{"compound": "Mn2SrF6", "space_group": "#62", "system": "double counting: following, bands: pbesol, kelvin: 600", "method": "PBEsol+DMFT at 600 K, paramagnetic", "theoretical energy gap of the paramagnetic state from dynamical mean-field theory [eV]": 6.08, "maximum persistent local magnetic moment along one axis in the paramagnetic state (DMFT) [μB]": 4.92, "maximum instantaneous local moment along a single axis (DMFT) [μB]": 4.93}
{"compound": "SnMn2MgO6", "space_group": "#146", "method": "PBEsol+DMFT at 600 K, paramagnetic", "remark": "probably too wide", "theoretical energy gap of the paramagnetic state from dynamical mean-field theory [eV]": 2.79}